When Ca1 Pd1 Te1 [P-6m2, no. 187] (in the unit cell of SrPdTe) is calculated with AM05+SOC, the density of states within about 0.2 eV of the Fermi energy is 0.257 states/eV per atom and the Fermi-surface average of v_F is 4.017 10⁵ m/s.